Calculated properties

formula	space group	system	method	remark	Zn 2p binding energy shift with respect to the pristine bulk [eV]
InGaZnO4	P2/m	Zn on Ga's site next to a vacancy of O, Ga and Zn ordered in rows, charge +1, on the O site with 2 Ga at 1.88 to 2.15 Å and 2 Zn at 1.97 Å, atom: Zn with 4 O at 1.92 to 2.13 Å, 2.2 Å from the defect	HSE06 ΔSCF on r²SCAN geometries	such values missed their lab check, which had only other elements	1.22